We ran r2SCAN+rVV10 on a neutral native O interstitial in yttrium niobate in P2/c (24-atom supercell, elemental reference states) and found that its E_f is 1.3 eV. When a neutral vacant Se site (3-fold site) in ScZr4Se8 in R-3m (26-atom supercell, elemental reference states) is calculated with PET-OMAD-S (machine-learned potential), the E_f is 3.3 eV.